{"formula": "GaAs", "sg": "F-43m", "case": "As on Ga's site at the As core of the Lomer edge dislocation, Burgers vector 1/2⟨110⟩, line along ⟨110⟩, glide plane (001), core structure: 5/7 ring, one defect per 16.0 Å of line", "xc": "HSE06 on r2SCAN geometries", "remark": "not checked against measurements; the crystal between the cell's cores is strongly sheared", "most stable charge state (at the core, Fermi level 47% of the way up the gap) [e]": 0.00, "most stable charge state (in the bulk, Fermi level 47% of the way up the gap) [e]": 1, "transition level above the bulk valence band (+2/+1, in the bulk) [eV]": 0.50, "transition level above the bulk valence band (+1/0, in the bulk) [eV]": 0.86}
{"formula": "Pb-for-Ba substitution at the (100) 180° domain wall of tetragonal BaTiO3", "case": "a and b locked to those of SrTiO3, defect with q = 0 at (0, 0, 0) (non-polar parent cell, fractional), A_wall = 65 Å² per defect", "xc": "LDA on r2SCAN+rVV10 geometries", "remark": "not checked against measurements; the defect partly reverses its neighbours", "binding energy to the wall (positive if they attract) [eV]": 0.000, "size of its energy difference between the two domains [eV]": 0.000}